DFT results

CaCu4Ge2 in R-3m, rhombohedral by r²SCAN => formation energy -0.24 eV/atom
Rb3AgTe2 in R-3c, rhombohedral by HSE06 => calculated VBM–CBM gap 2.78 eV
CaBi2O4 in R-3m, rhombohedral by r2SCAN+rVV10 shifted to the HSE06 gap => refractive index n (λ → ∞) 2.14, electronic dielectric constant 4.60, real part of the complex refractive index at 589 nm 2.24, optical anisotropy Δn in the long-wavelength limit 0.091, birefringence at 589 nm 0.114, V-number 15
La2YRh4Sn3 in P-4m2 by r²SCAN => mean atoms-in-molecules (AIM) charge on La 1.56 e, mean atoms-in-molecules (AIM) charge on Y 1.52 e, mean atoms-in-molecules (AIM) charge on Rh -1.13 e, mean atoms-in-molecules (AIM) charge on Sn -0.04 e
C34H22N2S6 in P-1, triclinic by r2SCAN+rVV10 => mean atoms-in-molecules (AIM) charge on C 0.00 e, mean atoms-in-molecules (AIM) charge on H 0.05 e, mean atoms-in-molecules (AIM) charge on N -1.29 e, mean atoms-in-molecules (AIM) charge on S 0.27 e
HfZr2NiRu2Al3 in Amm2 by r²SCAN => formation energy -0.69 eV/atom
InMoO4 in P2_1/c, monoclinic by r2SCAN+U => saturation magnetic polarisation Js 0.16 T
MgAu2Zn2 in I4/mmm, tetragonal by r²SCAN => absorption cross section per unit volume of a small sphere in water from 400 to 700 nm 16 μm²/μm³, absorption cross section per unit volume of a small sphere in water from 700 to 1350 nm 2.6 μm²/μm³
ScHf4TaGe4 in P4/m by r²SCAN => resistivity × MFP, worst axis 20.2 ×10⁻¹⁶ Ω m², spin polarization of the current 18 %
Ag3GeSe2S2 in C2 by r²SCAN => normalized first moment of the occupied Se 4p projected density of states about EF -2.70 eV, S 3p orbital occupancy per atom 4.7, normalized first moment of the occupied S 3p projected density of states about EF -3.16 eV
TlCrP2O7 in P21/c by r2SCAN+U => volume dependence of the magnetic moment, ∂ln m/∂ln V 0.04, K 68.2 GPa
ZrCo4Sn in F-43m, cubic by r²SCAN => lightness in the CIE L*a*b* color space 82, CIELAB a* 3, CIELAB b* 4, colour coordinate C* (CIELAB) 5
C9H11NO6S in P-1, triclinic by HSE06 => calculated VBM–CBM gap 3.07 eV
CuAsS in R-3m, rhombohedral by r2SCAN+rVV10 => mean interband ε″ (800–2500 nm) 17
YICl2 in C2/m, monoclinic by r2SCAN+SOC => valence-band spin-splitting energy 0.00 meV, valence-band spin-splitting coefficient α 0.00 eV Å, spin splitting of the conduction band 0.00 meV, coefficient α of the linear-in-k spin splitting in the conduction band 0.00 eV Å
Mn2Ga2Si in P-3m1, trigonal by r2SCAN+SOC => MAE/V 1.09 MJ/m³, magnetic anisotropy ΔE 0.24 meV per magnetic atom, anisotropy field 3.6 T, magnetic hardness parameter κ 1.53, upper bound on (BH)_max 115 kJ/m³, spin part of the magnetisation 0.76 T